formula & symmetry & system & theory & remark & result & experimental value \\
\hline
Sc3In3Al2N8 & P3m1 & - & GW (G0W0 from r²SCAN) & - & calculated maximum bandgap in the neighbourhood of the Fermi energy 2.697 eV; calculated highest occupied to lowest unoccupied eigenvalue gap 2.697 eV & - \\
skutterudite CeRu4P12 & - & P_Ru[0], 34-atom simulation cell & HSE06 hybrid DFT & doubtful: the moment doesn't fit the electron count, so bands are partly filled on this k-mesh & calculated maximum bandgap in the neighbourhood of the Fermi energy 0.283 eV; calculated highest occupied to lowest unoccupied eigenvalue gap 0.000 eV; net magnetic moment of the simulation cell (spin only) 2.5 Bohr magnetons; maximum atom-resolved spin moment 1.007 Bohr magnetons & undoped CeRu4P12 (filled skutterudite, Im-3): band gap 0.09 eV (resistivity) \\